Computed values

Formula	Space group	Functional	Remark	Energy of formation [eV/atom]
Li$_2$InAlS$_4$	#121	r2SCAN	-	-1.32
W$_3$TaGeSi$_7$	#99	r2SCAN	-	-0.28
Mg$_8$Ir$_2$MnCu	#89	r2SCAN	not the ground state	-0.21
V$_2$W$_3$N$_5$	#187	LDA	doubtful: it includes the strain energy of another functional's geometry	-1.25
Ca$_3$SeC$_3$	#65	MS1	-	-0.61
Bi$_2$S$_2$Se	#166	rVV10	-	-0.43
Mg2SiGeN4	Pc	r2SCAN	-	-1.05
BaLaNi$_2$Ru$_2$Ge$_4$	#21	optB88-vdW	doubtful: it includes the strain energy of another functional's geometry	-0.49
Sc$_2$In$_2$AlN$_5$	#12	PET-OMat-S (machine-learned potential)	-	-0.84
KAg$_2$YCl$_6$	#148	PBEsol	-	-1.53
TaRh	#129	PBEsol	-	-0.40
Sr2PdSe	R-3m	r2SCAN	-	-1.36
Cd$_2$Pb$_2$P$_3$Sb	#5	AM05	doubtful: it includes the strain energy of another functional's geometry	0.12
Ti$_2$V$_2$CN$_3$	#44	PET-OMat-S (machine-learned potential)	-	-1.23
Hg$_7$STe$_6$	#166	optB88-vdW	doubtful: it includes the strain energy of another functional's geometry	-0.14
MgCd$_2$Hg$_2$Se$_5$	#119	r2SCAN+rVV10+SOC	doubtful: it includes the strain energy of another functional's geometry	-0.67